Computed values

Ba2AgSb (space group Fm-3m), +3% biaxial strain in the (001) plane | GGA-PBEsol | lowest optical phonon at the zone centre (negative if imaginary): 47.50 cm⁻¹